Task: estimate the RPBE//rev-vdW-DF2 result for Cl–H bond scission in adsorbed HCl to give adatoms on nitrogen-precovered Rh(111) (6.0 N atoms/nm²) (supercell area of 1.01 nm²) (remark: the layer has a lower arrangement that the search missed; the layer rearranges into a lower form than its reference; the clean surface's value is doubtful).
Answer: ΔETS relative to the clean surface (gas-phase reference for both) -0.09 eV

Q: What does RPBE//rev-vdW-DF2 give for the reaction Ni(Cp)* → Ni(cyclo[CCHCHCHCH])* + H* on Al/Ni-terminated NiAl(110) precovered with 3.2 I per nm² (supercell area of 0.94 nm²) (remark: the barrier may be too high, as the path starts above the reactants' lowest state; it binds differently on the clean surface)?
A: The ΔETS relative to the clean surface (gas-phase reference for both) is 0.21 eV.